Calculated properties

orthorhombic Ba₂InSbSe₅ (space group Cmc2₁, No. 36) by HSE06+SOC => Seebeck coefficient at zero doping and 900 K with 1/τ(E) ∝ DOS(E) -571 μV/K
skutterudite CeFe₄P₁₂ by r2SCAN+SOC (remark: The undoped crystal's own electrons and holes change the coefficient by 10 μV/K or more up to 10¹⁹ per cm³ at 600 K and up to 10²⁰ at 900 K, and the second set's often at heavier doping and lower temperature too. Those values hang on the gap, and on giving electrons and holes the same relaxation time. r2SCAN usually makes a gap too narrow) => Seebeck coefficient at zero doping and 300 K with 1/τ(E) ∝ DOS(E) 739 μV/K, Seebeck coefficient at zero doping and 600 K with 1/τ(E) ∝ DOS(E) 361 μV/K, Seebeck coefficient at zero doping and 900 K with 1/τ(E) ∝ DOS(E) 248 μV/K